{"compound": "amorphous HfO2 surface model (OH coverage = 6.7 nm⁻²)", "system": "band of the O-H stretch of hydrogen-bonded OH bonded to two Hf (one mode per cell) at the reacting site before the step O-H* + HfCl4 → O-HfCl3* + HCl, 1.2 nm² cell", "method": "r²SCAN+rVV10", "remark": "such values missed their lab check in r2SCAN+rVV10; one small patch, and a learned potential made the glass; rough for a hydrogen-bonded group", "anharmonic vibrational frequency in the Morse approximation [1/cm]": 3313}
{"compound": "α-cristobalite SiO2(101) slab bearing 4.9 single silanols (≡Si-OH) per square nanometer of surface", "system": "band of the O-H stretch of weakly hydrogen-bonded OH bonded to Si (the lower in wavenumber of 2 such; 4 modes per cell) at the reacting site before the step O-H* + MoOCl4 → O-MoOCl3* + HCl, 1.6 nm² cell", "method": "r²SCAN+rVV10", "remark": "such values missed their lab check in r2SCAN+rVV10; rough for a hydrogen-bonded group", "anharmonic vibrational frequency in the Morse approximation [1/cm]": 3498}
{"compound": "(0001)-oriented β-Si3N4 with 6.0 NH2 and 6.0 NH surface species per nm²", "system": "band of the N-H stretch of hydrogen-bonded NH2 bonded to Si (the higher in wavenumber of 2 such; one mode per cell) at the reacting site after the step N-Hf(NH2)(NMe2)2* + NH3 → N-Hf(NH2)2(NMe2)* + HNMe2 (earlier: Hf(NMe2)4 binds at N-H and loses NMe2 as HNMe2, then NH3 replaces the grafted group's NMe2 with NH2, releasing HNMe2), 1.5 nm² cell", "method": "r²SCAN+rVV10", "remark": "such values missed their lab check in r2SCAN+rVV10; the product may have lower forms; rough for a hydrogen-bonded group", "anharmonic vibrational frequency in the Morse approximation [1/cm]": 3386}
{"compound": "AlN(10-10) fully covered with Al–NH2 and N–H groups (one adsorbate per top-layer Al or N)", "system": "band of the symmetric N-H stretch of weakly hydrogen-bonded NH2 bonded to Al (2 modes per cell) at the reacting site before the step N-H* + N-Hf(NH2)3* → (N)2Hf(NH2)2* + NH3 (earlier: HfCl4 binds at N-H and loses Cl as HCl, then NH3 replaces the grafted group's Cl with NH2, releasing HCl (three times)), 0.9 nm² cell", "method": "r²SCAN+rVV10", "remark": "rough for a hydrogen-bonded group", "anharmonic vibrational frequency in the Morse approximation [1/cm]": 3294}
{"compound": "zinc-blende ZnS(110), with one H2S for each top Zn, a third of them split into SH and H", "system": "band of the free S-H stretch of hydrogen-bonded SH2 bonded to Zn (one mode per cell) at the reacting site before the step S-H* + HfCl4 → S-HfCl3* + HCl, 1.2 nm² cell", "method": "r²SCAN+rVV10", "remark": "rough for a hydrogen-bonded group", "anharmonic vibrational frequency in the Morse approximation [1/cm]": 2537}
{"compound": "OH-terminated α-Al2O3(1-102) with 4.1 terminal OH nm⁻² and 4.1 bridging OH nm⁻²", "system": "band of the O-H stretch of weakly hydrogen-bonded OH bonded to Al (one mode per cell) at the reacting site after the step O-H* + HfCl4 → O-HfCl3* + HCl, 1.2 nm² cell", "method": "r²SCAN+rVV10", "remark": "such values missed their lab check in r2SCAN+rVV10; the product may have lower forms; rough for a hydrogen-bonded group", "anharmonic vibrational frequency in the Morse approximation [1/cm]": 3650}
{"compound": "TiN(111) with 1 ML O in the next-layer N positions and H on one third of the O", "system": "band of the O-H stretch of hydrogen-bonded OH bonded to three Ti (the higher in wavenumber of 2 such; one mode per cell) at the reacting site after the step O-H* + MoO2Cl2 → O-MoO2Cl* + HCl, 0.9 nm² cell", "method": "r²SCAN+rVV10", "remark": "such values missed their lab check in r2SCAN+rVV10; an idealized termination; the product may have lower forms; rough for a hydrogen-bonded group", "anharmonic vibrational frequency in the Morse approximation [1/cm]": 3251}
{"compound": "amorphous InGaZnO4 surface model (OH coverage = 6.9 nm⁻²)", "system": "band of the O-H stretch of hydrogen-bonded OH bonded to Ga and In (one mode per cell) at the reacting site before the step O-H* + O-AlMe2* → (O)2AlMe* + CH4 (earlier: AlMe3 monomer binds at O-H and loses Me as CH4), 1.2 nm² cell", "method": "r²SCAN+rVV10", "remark": "such values missed their lab check in r2SCAN+rVV10; one small patch, and a learned potential made the glass; noisy force constants; rough for a hydrogen-bonded group", "anharmonic vibrational frequency in the Morse approximation [1/cm]": 3203}